- AlSb (F-43m, No. 216), anti-phase boundary on the (110) plane, 10×10²⁰ e⁻/cm³ in the conduction band: r²SCAN (remark: not checked against measurements) fault energy per unit area 403 mJ/m²